Task: estimate the r2SCAN on r2SCAN+rVV10 geometries result for reacted MeCHO (turned into C3H7O (with CH3 from the slab, on Si)) on amorphous SiO2 with 4.1 Si-CH3 per nm² (coverage 0.69 per nm²) (remark: one small patch, and a learned potential made the glass; other products may be lower).
Answer: change in the vacuum energy level from the adsorbate-free to the adsorbate-covered surface 0.15 eV